Computed values

| Compound | Space group | Functional | Result |
|---|---|---|---|
| Ag2BiNbO6 | R3 | DFT-r2SCAN | formation enthalpy -1.3 eV per atom |
| Ba2ZnO2Te | P4/mmm | HSEsol | mean atomic volume 21 A^3/atom |
| CuCo4S8 | F-43m | a learned potential, on a structure that the potential relaxed and DFT didn't | MLIP-relaxed volume (no DFT relaxation) 15.57 A^3/atom; E_f (MLIP energy and geometry, not DFT-relaxed) -0.416 eV per atom; MLIP energy above competing phases (MLIP-relaxed structure, no DFT relaxation) 95 meV/atom |
| D019 WCo3 | P63/mmc | DFT-r2SCAN | largest site-resolved magnetic moment 1.13 Bohr magnetons; spontaneous magnetization 0.00 T; magnitude of the spin polarization at the Fermi level 0.00 %; ferromagnetic stabilization energy relative to the lowest competing magnetic order -24 meV per magnetic atom |